Relaxed structures from a DFT study of the reaction NMe2* → MeN=CH2* + H* (ligand's decomposition on a metal; following HNMe2 → NMe2* + H) on bare Ta(110)

They can include metastable forms and reference structures, such as a clean host or a free molecule. Learned potentials proposed many of the starting structures, and made any amorphous part.

A slab (C2H6NTa64), relaxed in r2SCAN+rVV10 with the first 32 atoms held:
73
Lattice="11.4097 0 0 -3.8032 10.7572 0 0 0 22.5" pbc="T T F"
Ta 0.951 1.345 6
Ta 3.803 1.345 6
Ta 6.656 1.345 6
Ta 9.508 1.345 6
Ta 0 4.034 6
Ta 2.852 4.034 6
Ta 5.705 4.034 6
Ta 8.557 4.034 6
Ta -0.951 6.723 6
Ta 1.902 6.723 6
Ta 4.754 6.723 6
Ta 7.606 6.723 6
Ta -1.902 9.412 6
Ta 0.951 9.412 6
Ta 3.803 9.412 6
Ta 6.656 9.412 6
Ta 0 0 8.329
Ta 2.852 0 8.329
Ta 5.705 0 8.329
Ta 8.557 0 8.329
Ta -0.951 2.689 8.329
Ta 1.902 2.689 8.329
Ta 4.754 2.689 8.329
Ta 7.606 2.689 8.329
Ta -1.902 5.379 8.329
Ta 0.951 5.379 8.329
Ta 3.803 5.379 8.329
Ta 6.656 5.379 8.329
Ta -2.852 8.068 8.329
Ta 0 8.068 8.329
Ta 2.852 8.068 8.329
Ta 5.705 8.068 8.329
Ta 0.951 1.338 10.647
Ta 3.797 1.342 10.645
Ta 9.512 1.349 10.621
Ta 0.002 4.035 10.646
Ta 2.84 4.027 10.617
Ta 8.564 4.035 10.647
Ta -0.944 6.725 10.648
Ta 1.914 6.73 10.646
Ta 4.76 6.726 10.647
Ta -1.9 9.405 10.647
Ta 0.946 9.413 10.646
Ta 6.654 1.352 10.651
Ta 5.7 4.034 10.654
Ta 7.606 6.721 10.654
Ta 3.794 9.415 10.676
Ta 6.655 9.41 10.657
Ta 2.827 0.032 12.896
Ta 5.672 0.024 12.911
Ta 10.423 2.643 12.908
Ta 1.886 2.722 12.876
Ta 4.681 2.683 12.894
Ta 7.524 2.751 12.874
Ta 3.834 5.338 12.863
Ta -1.86 5.36 12.888
Ta 0.95 5.412 12.871
Ta 6.722 5.353 12.895
Ta -2.821 8.014 12.895
Ta -0.02 8.115 12.887
Ta -3.747 10.692 12.879
Ta 8.598 0.088 12.964
Ta 5.692 8.04 12.969
Ta 2.865 8.055 13.002
H 10.108 0.943 13.987
H 4.178 6.87 13.971
C 4.393 9.16 14.381
N 3.198 9.902 14.386
H 4.717 8.868 15.387
H 5.569 0.095 15.625
C 2.685 10.269 15.729
H 7.233 0.117 16.25
H 2.462 9.36 16.292

A slab (C2H6NTa64), relaxed in r2SCAN+rVV10 with the first 32 atoms held:
73
Lattice="11.4097 0 0 -3.8032 10.7572 0 0 0 22.5" pbc="T T F"
Ta 0.951 1.345 6
Ta 3.803 1.345 6
Ta 6.656 1.345 6
Ta 9.508 1.345 6
Ta 0 4.034 6
Ta 2.852 4.034 6
Ta 5.705 4.034 6
Ta 8.557 4.034 6
Ta -0.951 6.723 6
Ta 1.902 6.723 6
Ta 4.754 6.723 6
Ta 7.606 6.723 6
Ta -1.902 9.412 6
Ta 0.951 9.412 6
Ta 3.803 9.412 6
Ta 6.656 9.412 6
Ta 0 0 8.329
Ta 2.852 0 8.329
Ta 5.705 0 8.329
Ta 8.557 0 8.329
Ta -0.951 2.689 8.329
Ta 1.902 2.689 8.329
Ta 4.754 2.689 8.329
Ta 7.606 2.689 8.329
Ta -1.902 5.379 8.329
Ta 0.951 5.379 8.329
Ta 3.803 5.379 8.329
Ta 6.656 5.379 8.329
Ta -2.852 8.068 8.329
Ta 0 8.068 8.329
Ta 2.852 8.068 8.329
Ta 5.705 8.068 8.329
Ta 6.654 1.349 10.646
Ta 9.506 1.331 10.646
Ta 0.953 1.359 10.617
Ta 3.804 1.352 10.645
Ta 0 4.031 10.646
Ta 2.858 4.036 10.647
Ta 5.713 4.036 10.648
Ta 8.557 4.027 10.648
Ta -0.95 6.717 10.647
Ta 1.899 6.718 10.621
Ta 6.655 9.406 10.647
Ta 4.757 6.725 10.657
Ta 7.608 6.724 10.654
Ta -1.903 9.417 10.654
Ta 0.944 9.411 10.651
Ta 3.798 9.42 10.676
Ta 5.671 0.024 12.911
Ta 2.834 0.071 12.894
Ta 1.865 2.693 12.876
Ta 4.716 2.703 12.896
Ta 7.556 2.692 12.887
Ta 10.426 2.678 12.871
Ta -1.87 5.346 12.888
Ta 3.884 5.348 12.879
Ta 0.984 5.427 12.908
Ta 6.717 5.367 12.896
Ta -2.806 8.013 12.895
Ta -0.085 8.125 12.874
Ta -3.754 10.742 12.864
Ta 2.783 8 12.964
Ta 5.727 8.09 12.969
Ta 4.77 10.75 13.002
H 2.481 6.292 13.987
H 6.326 9.907 13.971
C 4.238 8.941 14.381
N 3.141 9.821 14.385
H 4.622 8.733 15.387
H 5.57 0.099 15.624
C 2.623 10.183 15.728
H 2.3 9.28 16.249
H 3.406 10.696 16.291

A slab (C2H6NTa64), relaxed in r2SCAN+rVV10 with the first 32 atoms held:
73
Lattice="11.4097 0 0 -3.8032 10.7572 0 0 0 22.5" pbc="T T F"
Ta 0.951 1.345 6
Ta 3.803 1.345 6
Ta 6.656 1.345 6
Ta 9.508 1.345 6
Ta 0 4.034 6
Ta 2.852 4.034 6
Ta 5.705 4.034 6
Ta 8.557 4.034 6
Ta -0.951 6.723 6
Ta 1.902 6.723 6
Ta 4.754 6.723 6
Ta 7.606 6.723 6
Ta -1.902 9.412 6
Ta 0.951 9.412 6
Ta 3.803 9.412 6
Ta 6.656 9.412 6
Ta 0 0 8.329
Ta 2.852 0 8.329
Ta 5.705 0 8.329
Ta 8.557 0 8.329
Ta -0.951 2.689 8.329
Ta 1.902 2.689 8.329
Ta 4.754 2.689 8.329
Ta 7.606 2.689 8.329
Ta -1.902 5.379 8.329
Ta 0.951 5.379 8.329
Ta 3.803 5.379 8.329
Ta 6.656 5.379 8.329
Ta -2.852 8.068 8.329
Ta 0 8.068 8.329
Ta 2.852 8.068 8.329
Ta 5.705 8.068 8.329
Ta 0.949 1.339 10.643
Ta 9.506 1.339 10.645
Ta 6.66 1.355 10.623
Ta -0.006 4.023 10.623
Ta 2.851 4.041 10.65
Ta 5.707 4.039 10.644
Ta 8.561 4.04 10.645
Ta -0.959 6.714 10.634
Ta 4.755 6.731 10.646
Ta 7.605 6.726 10.644
Ta -1.903 9.405 10.646
Ta 3.812 9.423 10.634
Ta 6.658 9.41 10.644
Ta 3.804 1.339 10.65
Ta 1.901 6.73 10.697
Ta 0.951 9.405 10.695
Ta 11.383 0.017 12.886
Ta 5.695 0.091 12.869
Ta -0.948 2.695 12.88
Ta 1.898 2.69 12.88
Ta 4.759 2.688 12.883
Ta 7.605 2.682 12.878
Ta 0.955 5.285 12.873
Ta -1.91 5.417 12.883
Ta 3.859 5.383 12.867
Ta 6.684 5.359 12.887
Ta 5.724 8.051 12.899
Ta 8.539 8.086 12.901
Ta 4.765 10.721 12.883
Ta -1.006 10.752 12.869
Ta -0.043 8.01 12.979
Ta 2.898 8.128 12.979
N 1.43 8.059 14.65
H 1.717 5.946 14.984
H 1.154 10.169 15.004
C 1.542 6.887 15.542
C 1.319 9.223 15.554
H 0.637 6.758 16.145
H 2.41 6.98 16.207
H 0.448 9.126 16.215
H 2.222 9.34 16.162

A slab (C2H6NTa64), relaxed in r2SCAN+rVV10 with the first 32 atoms held:
73
Lattice="11.4097 0 0 -3.8032 10.7572 0 0 0 22.5" pbc="T T F"
Ta 0.951 1.345 6
Ta 3.803 1.345 6
Ta 6.656 1.345 6
Ta 9.508 1.345 6
Ta 0 4.034 6
Ta 2.852 4.034 6
Ta 5.705 4.034 6
Ta 8.557 4.034 6
Ta -0.951 6.723 6
Ta 1.902 6.723 6
Ta 4.754 6.723 6
Ta 7.606 6.723 6
Ta -1.902 9.412 6
Ta 0.951 9.412 6
Ta 3.803 9.412 6
Ta 6.656 9.412 6
Ta 0 0 8.329
Ta 2.852 0 8.329
Ta 5.705 0 8.329
Ta 8.557 0 8.329
Ta -0.951 2.689 8.329
Ta 1.902 2.689 8.329
Ta 4.754 2.689 8.329
Ta 7.606 2.689 8.329
Ta -1.902 5.379 8.329
Ta 0.951 5.379 8.329
Ta 3.803 5.379 8.329
Ta 6.656 5.379 8.329
Ta -2.852 8.068 8.329
Ta 0 8.068 8.329
Ta 2.852 8.068 8.329
Ta 5.705 8.068 8.329
Ta 3.798 1.339 10.648
Ta 6.653 1.34 10.646
Ta 0.946 1.356 10.648
Ta 9.504 1.352 10.649
Ta 0 4.048 10.646
Ta 5.709 4.024 10.642
Ta 8.554 4.025 10.624
Ta 4.769 6.72 10.645
Ta 7.611 6.721 10.65
Ta -1.908 9.411 10.649
Ta 3.804 9.423 10.607
Ta 6.652 9.422 10.644
Ta 2.859 4.025 10.653
Ta -0.948 6.729 10.652
Ta 1.906 6.717 10.689
Ta 0.955 9.405 10.664
Ta 2.79 0.005 12.878
Ta 11.358 0.057 12.893
Ta 4.818 2.649 12.883
Ta -0.927 2.724 12.88
Ta 1.943 2.68 12.894
Ta 7.645 2.671 12.879
Ta 3.859 5.332 12.904
Ta 6.683 5.321 12.888
Ta 9.465 5.409 12.872
Ta 5.774 8.036 12.876
Ta 2.937 8.115 12.92
Ta 8.482 8.134 12.885
Ta 4.704 10.715 12.874
Ta 1.845 10.751 12.931
Ta 0.935 5.384 13.01
Ta -0.005 8.041 12.993
H -0.612 6.252 13.975
H 0.331 9.819 13.98
N 2.594 6.3 14.368
C 1.503 7.186 14.383
H 1.151 7.409 15.396
H 3.979 5.256 15.589
C 3.131 5.938 15.703
H 3.473 6.842 16.213
H 2.354 5.435 16.282

A slab (C2H6NTa64), relaxed in r2SCAN+rVV10 with the first 32 atoms held:
73
Lattice="11.4097 0 0 -3.8032 10.7572 0 0 0 22.5" pbc="T T F"
Ta 0.951 1.345 6
Ta 3.803 1.345 6
Ta 6.656 1.345 6
Ta 9.508 1.345 6
Ta 0 4.034 6
Ta 2.852 4.034 6
Ta 5.705 4.034 6
Ta 8.557 4.034 6
Ta -0.951 6.723 6
Ta 1.902 6.723 6
Ta 4.754 6.723 6
Ta 7.606 6.723 6
Ta -1.902 9.412 6
Ta 0.951 9.412 6
Ta 3.803 9.412 6
Ta 6.656 9.412 6
Ta 0 0 8.329
Ta 2.852 0 8.329
Ta 5.705 0 8.329
Ta 8.557 0 8.329
Ta -0.951 2.689 8.329
Ta 1.902 2.689 8.329
Ta 4.754 2.689 8.329
Ta 7.606 2.689 8.329
Ta -1.902 5.379 8.329
Ta 0.951 5.379 8.329
Ta 3.803 5.379 8.329
Ta 6.656 5.379 8.329
Ta -2.852 8.068 8.329
Ta 0 8.068 8.329
Ta 2.852 8.068 8.329
Ta 5.705 8.068 8.329
Ta 3.798 1.339 10.648
Ta 6.653 1.34 10.645
Ta 0.945 1.355 10.648
Ta 9.504 1.351 10.649
Ta 0 4.048 10.646
Ta 5.709 4.024 10.642
Ta 8.554 4.025 10.624
Ta 4.769 6.719 10.645
Ta 7.611 6.721 10.65
Ta -1.908 9.411 10.649
Ta 3.803 9.422 10.607
Ta 6.652 9.422 10.644
Ta 2.859 4.025 10.652
Ta -0.948 6.728 10.652
Ta 1.905 6.717 10.689
Ta 0.955 9.405 10.664
Ta 2.79 0.004 12.878
Ta 11.358 0.056 12.893
Ta -0.927 2.724 12.88
Ta 1.943 2.679 12.894
Ta 4.818 2.65 12.883
Ta 7.645 2.671 12.879
Ta 3.859 5.333 12.904
Ta 6.683 5.321 12.888
Ta 9.465 5.409 12.873
Ta 5.773 8.035 12.876
Ta 2.937 8.115 12.92
Ta 8.483 8.134 12.885
Ta 4.704 10.715 12.874
Ta 1.846 10.752 12.931
Ta 0.935 5.384 13.01
Ta -0.005 8.04 12.993
H -0.612 6.252 13.974
H 0.332 9.819 13.98
N 2.594 6.3 14.369
C 1.504 7.186 14.383
H 1.151 7.41 15.396
H 3.979 5.256 15.589
C 3.13 5.937 15.704
H 3.471 6.84 16.215
H 2.353 5.433 16.282

A slab (C2H6NTa64), relaxed in r2SCAN+rVV10 with the first 32 atoms held:
73
Lattice="11.4097 0 0 -3.8032 10.7572 0 0 0 22.5" pbc="T T F"
Ta 0.951 1.345 6
Ta 3.803 1.345 6
Ta 6.656 1.345 6
Ta 9.508 1.345 6
Ta 0 4.034 6
Ta 2.852 4.034 6
Ta 5.705 4.034 6
Ta 8.557 4.034 6
Ta -0.951 6.723 6
Ta 1.902 6.723 6
Ta 4.754 6.723 6
Ta 7.606 6.723 6
Ta -1.902 9.412 6
Ta 0.951 9.412 6
Ta 3.803 9.412 6
Ta 6.656 9.412 6
Ta 0 0 8.329
Ta 2.852 0 8.329
Ta 5.705 0 8.329
Ta 8.557 0 8.329
Ta -0.951 2.689 8.329
Ta 1.902 2.689 8.329
Ta 4.754 2.689 8.329
Ta 7.606 2.689 8.329
Ta -1.902 5.379 8.329
Ta 0.951 5.379 8.329
Ta 3.803 5.379 8.329
Ta 6.656 5.379 8.329
Ta -2.852 8.068 8.329
Ta 0 8.068 8.329
Ta 2.852 8.068 8.329
Ta 5.705 8.068 8.329
Ta 0.953 1.342 10.647
Ta 6.654 1.344 10.642
Ta 9.508 1.334 10.644
Ta 0.001 4.032 10.625
Ta 8.565 4.029 10.643
Ta -0.954 6.721 10.643
Ta -1.906 9.411 10.642
Ta 3.797 9.412 10.637
Ta 6.66 9.414 10.631
Ta 3.8 1.35 10.653
Ta 2.855 4.042 10.663
Ta 5.709 4.037 10.651
Ta 1.9 6.733 10.674
Ta 4.758 6.719 10.654
Ta 7.607 6.726 10.655
Ta 0.939 9.411 10.65
Ta 2.805 0.003 12.885
Ta 5.659 0.026 12.871
Ta -0.934 2.714 12.867
Ta 1.959 2.66 12.875
Ta 4.791 2.706 12.893
Ta 7.635 2.654 12.883
Ta 0.909 5.324 12.946
Ta 6.728 5.328 12.89
Ta 9.489 5.411 12.879
Ta -0.029 8.045 12.933
Ta 5.729 8.039 12.896
Ta 8.54 8.105 12.899
Ta 4.729 10.743 12.877
Ta 7.579 10.756 12.883
Ta 3.85 5.402 12.964
Ta 2.848 8.13 12.967
H 4.325 7.162 13.96
N 1.475 7.254 14.444
C 2.191 5.974 14.607
H 1.449 5.177 14.994
H 2.94 5.999 15.406
H 0.224 8.581 15.543
C 0.909 7.743 15.718
H 0.364 6.939 16.219
H 1.715 8.107 16.363

A slab (C2H6NTa64), relaxed in r2SCAN+rVV10 with the first 32 atoms held:
73
Lattice="11.4097 0 0 -3.8032 10.7572 0 0 0 22.5" pbc="T T F"
Ta 0.951 1.345 6
Ta 3.803 1.345 6
Ta 6.656 1.345 6
Ta 9.508 1.345 6
Ta 0 4.034 6
Ta 2.852 4.034 6
Ta 5.705 4.034 6
Ta 8.557 4.034 6
Ta -0.951 6.723 6
Ta 1.902 6.723 6
Ta 4.754 6.723 6
Ta 7.606 6.723 6
Ta -1.902 9.412 6
Ta 0.951 9.412 6
Ta 3.803 9.412 6
Ta 6.656 9.412 6
Ta 0 0 8.329
Ta 2.852 0 8.329
Ta 5.705 0 8.329
Ta 8.557 0 8.329
Ta -0.951 2.689 8.329
Ta 1.902 2.689 8.329
Ta 4.754 2.689 8.329
Ta 7.606 2.689 8.329
Ta -1.902 5.379 8.329
Ta 0.951 5.379 8.329
Ta 3.803 5.379 8.329
Ta 6.656 5.379 8.329
Ta -2.852 8.068 8.329
Ta 0 8.068 8.329
Ta 2.852 8.068 8.329
Ta 5.705 8.068 8.329
Ta 0.953 1.341 10.647
Ta 9.502 1.345 10.642
Ta 6.652 1.353 10.639
Ta -0.006 4.023 10.629
Ta 5.708 4.04 10.644
Ta 8.553 4.034 10.632
Ta 4.753 6.726 10.643
Ta 3.804 9.428 10.612
Ta 6.653 9.415 10.644
Ta 3.807 1.342 10.656
Ta 2.856 4.037 10.652
Ta -0.949 6.724 10.657
Ta 1.9 6.722 10.676
Ta 7.606 6.722 10.658
Ta -1.905 9.407 10.651
Ta 0.947 9.402 10.669
Ta 11.384 0.032 12.888
Ta 5.654 0.052 12.858
Ta -0.942 2.686 12.876
Ta 1.938 2.663 12.88
Ta 4.788 2.707 12.895
Ta 7.622 2.699 12.88
Ta 0.966 5.293 12.936
Ta 6.673 5.35 12.902
Ta -1.913 5.411 12.894
Ta 3.824 5.416 12.921
Ta 5.72 8.041 12.883
Ta 8.501 8.116 12.892
Ta -0.984 10.734 12.885
Ta 4.733 10.727 12.876
Ta -0.015 8.02 13.003
Ta 2.895 8.153 12.955
H -0.499 6.266 13.975
C 2.241 6.293 14.587
N 1.631 7.633 14.552
H 1.454 5.542 14.96
H 3.012 6.202 15.365
H 0.907 9.173 15.79
C 1.316 8.165 15.881
H 0.581 7.524 16.383
H 2.222 8.207 16.495
